Simulation summary

Na2HgSiS4 [I-42m], -4.5% uniaxial strain along [110] by PET-OMAD-S (machine-learned potential) -> volume 23.4 Å^3/atom
AgAl₄Au₄Sr₂Zn [C2/m] by r2SCAN+SOC -> near-Fermi-level density of states (DOS, window half-width ≈ 0.4 eV) 0.303 states/eV per atom
Cl₄Cs₂RbTl [I4/mmm], uniaxial strain ∥ [001]: -2% by r²SCAN -> computed direct gap Eg,dir 4.392 eV
AlB2-type MgB2 [P6/mmm], +3% uniaxial strain along [11-20] by HSE06 -> near-Fermi-level density of states (DOS, window half-width ≈ 0.2 eV) 0.189 states/eV per atom, Fermi velocity averaged over the Fermi surface 9.455 10⁵ m/s, energy relative to the unstrained structure 11.10 meV/atom, uniaxial stress (+ tensile, − compressive) 12.44 GPa
KRbLaYTe4 [P2/m] by r2SCAN+D3(BJ)-ATM -> directionally averaged hole effective mass (harmonic mean) 0.440 m₀, highest phonon frequency at q = 0 for the cell used in the calculation 166.0 1/cm, E_mix (ref. Rb₂LaYTe₄ and K₂LaYTe₄, both P2/m) 7.863 meV/atom
MgSnZn2O4 [Pmm2] by vdW-DF2 -> volume 15.2 Å^3/atom
As₃In₅N₂ [Imm2] by PBEsol (remark: without LO-TO splitting) -> maximum zone-center phonon frequency (no LO-TO splitting) 525 1/cm
Co₈Lu₃Yb [P4̄m2] by MACE-MPA-0 (machine-learned potential) -> Voigt–Reuss–Hill shear modulus 36.48 GPa, modulus of elasticity (Hill average) 99.72 GPa, highest phonon frequency at q = 0 for the cell used in the calculation 244.0 1/cm, E_mix (ref. YbCo₂ and LuCo₂, both Fd3̄m) -25.02 meV/atom, VRH Poisson's ratio 0.367, polycrystalline longitudinal elastic wave velocity vl 3.993 km/s
Al4NP2Sb [P-4m2], -0.8% biaxial strain in the (110) plane by r2SCAN+SOC -> energy relative to the unstrained structure 1.210 meV/atom, mean biaxial stress (tension positive) -1.285 GPa
tetragonal KN3 [I4/mcm] by r²SCAN -> lattice parameter a 6.100 Å, c-axis lattice parameter 7.016 Å, theoretical density 2.064 g cm⁻³, mean nearest-neighbour (NN) spacing 1.619 Å, shortest N–X distance (X in the first shell) 1.176 Å, d_max from N to its first coordination shell 1.176 Å [measured: a = 6.073, c = 7.144 Å (tetragonal, single crystal, 298 K, single-crystal X-ray diffraction), density = 2.04 g/cm³ (body-centred tetragonal)]
In6NP4As [R3] by r²SCAN -> volume 24.1 Å^3/atom
Cd₃MgSe₄ [P3m1] by optB86b-vdW -> volume 28.4 Å^3/atom
delafossite silver gallium oxide [R3̄m], at 10 GPa by r²SCAN -> dilatation ΔV/V -5.474 %
Ca₃O₄Pt [I4/mmm] by HSE06 -> ΔHf -2.26 eV per atom
BiCuIn₂Sn [P3m1] by r²SCAN -> lowest zone-center optical phonon frequency (negative if imaginary) 45.23 1/cm
cubic titanium trialuminide by PBEsol+DMFT -> largest screened d-shell local moment in the paramagnetic phase 0.159 μ_B, largest instantaneous d-shell moment m_inst 1.656 μ_B, mass enhancement factor 1.130
Bi₂MoO₆ [I4̄2m] by HSE06 -> theoretical density 7.215 g cm⁻³, mean nearest-neighbour (NN) spacing 2.028 Å, lattice parameter a 4.207 Å, c-axis lattice parameter 15.86 Å, average Bi-site bond length (6 nearest neighbors) 2.381 Å [measured: Bi2MoO6 (γ, koechlinite, Pca21): density = 8.26 g/cm³ (pycnometry)]
K2AlH5 [P4/mmm] by PBEsol -> effective mass of electrons 0.47 m₀
Al₃GaTe₄ [Pm3̄m] by HSE06 -> bulk modulus B0 56 GPa
AlIn₃Mg₂Se₈ [R3̄m] by PBEsol (remark: doubtful) -> ⟨ε∞⟩ 7.873, n_avg (long-wavelength limit, mean over directions) 2.806
Hg₃S₈Zn₅ [P3m1] by PBEsol -> ΔHf -0.56 eV per atom
Ti2SnO6 [P-31m] by rigid-ion Morse (force field) (remark: without LO-TO splitting) -> maximum zone-center phonon frequency (no LO-TO splitting) 821 1/cm
Li₂Lu₂STe₃ [C2] by r²SCAN -> lowest zone-center optical phonon frequency (negative if imaginary) 46.79 1/cm, ⟨ε∞⟩ 4.713, n_avg (long-wavelength limit, mean over directions) 2.171
BLa₂NiZn [P4/mmm] by HSEsol+SOC -> volume 21.9 Å^3/atom